Computed values

We ran PBE on the (11-20) surface of SrGe2 (space group P-3m1) (10.5 Å film) and found that its mean distance to the nearest neighbour is 2.793 Å, its distance between the film's outermost nuclei is 8.744 Å and its shortest distance between two atoms is 2.518 Å.
When the (100) surface plane of Nb3CN2 (space group C2/m, no. 12) (slab thickness = 4.7 Å) is calculated with PBEsol, the mean distance to the nearest neighbour is 2.087 Å, the distance between the film's outermost nuclei is 3.181 Å and the shortest distance between two atoms is 2.079 Å.